Calculated properties

Task: estimate the GGA-PBEsol result for the (100) surface of Ge3Si (P21/m) (13.7 Å film, hydrogen-capped).
Answer: calculated E_gap 0.59 eV

Q: What does r²SCAN give for a neutral native Sb interstitial in monoclinic In2GaSb3 (Cm) (30-atom cell, from the pure elements) (remark: doubtful)?
A: The energy of formation is 2.51 eV.

Task: estimate the Stillinger-Weber (force field) result for Zn5SSe2Te2 (I-4m2).
Answer: mean atomic volume 24.5 Å^3/atom

Task: estimate the DFT-LDA result for MnSbTe (P3m1).
Answer: density of states N(E) averaged over approximately EF ± 0.2 eV 0.557 states/eV per atom, mean magnitude of the group velocity on the Fermi surface 5.522 10⁵ m/s, spin polarization ratio near the Fermi energy -7.12 % and highest spin moment of any atom 2.855 Bohr magnetons

Q: What does vdW-DF2 give for tetragonal MnPt4Pd3 (I4/mmm)?
A: The magnetic moment is 0.59 μ_B/atom.

Task: estimate the LAK result for the (110) face of cubic RhPSe (P2_13) (8.2 Å film) (remark: doubtful: it includes the strain energy of another functional's geometry).
Answer: surface energy 1.59 J/m^2

Task: estimate the r2SCAN+SOC result for the (001) face of orthorhombic ScIrAl2 (Cmcm) (3.5 Å film).
Answer: density of states N(E) averaged over approximately EF ± 0.2 eV 0.652 states/eV per atom

Q: What does r²SCAN give for a neutral Cd monovacancy in rhombohedral CdAl2SnO6 (R3) (40-atom cell)?
A: The calculated largest energy gap near the Fermi level is 2.692 eV and the calculated electronic gap between occupied and empty levels is 0.069 eV.

Task: estimate the HSE06+D3(BJ) result for Si2Sb2Te3S3 (P1).
Answer: median of the optical transition energies 3.594 eV

Task: estimate the HISS result for the (010) surface of Sc2BiSbO8 (Cmmm) (10.4 Å film).
Answer: calculated lowest direct bandgap 3.067 eV

Task: estimate the vdW-DF3-opt2 result for the (110) face of cubic LiNbIrAl (F-43m) (10.8 Å film) (remark: doubtful: it includes the strain energy of another functional's geometry).
Answer: surface energy 2.38 J/m^2

Q: What does r²SCAN give for a (11-20) surface slab of CaLa2Ir (about 8 Å thick (on the ordered crystal's own axes), with Sr for the outermost Ca)?
A: The density of states N(E) averaged over approximately EF ± 0.2 eV is 1.160 states/eV per atom.

Task: estimate the SevenNet-l3i5 (machine-learned potential) result for the (010) surface of Cd3S2Se (Fdd2) (12.5 Å film).
Answer: surface energy 0.30 J/m^2

Q: What does MACE-MPA-0 (machine-learned potential) give for a neutral K monovacancy in monoclinic CsKO (C2/m) (36-atom cell, from the pure elements)?
A: The energy of formation is 1.69 eV.

Task: estimate the rSCAN result for an atomically thin sheet of ordered InSe0.5S0.5 (remark: doubtful: it includes the strain energy of another functional's geometry).
Answer: E_mix (reference: InSe and InS sheets of the same type) 1.975 meV atom⁻¹

Task: estimate the HSE result for a neutral Ge monovacancy (10-fold site) in orthorhombic Ti5Ge3 (Fmmm) (32-atom cell).
Answer: density of states N(E) averaged over approximately EF ± 0.4 eV 0.769 states/eV per atom